Simulation summary

Q: What does LAK give for Ru3Pd3Ge2Si [Amm2] (remark: doubtful: it includes the strain energy of another functional's geometry)?
A: The E_f is -0.24 eV per atom.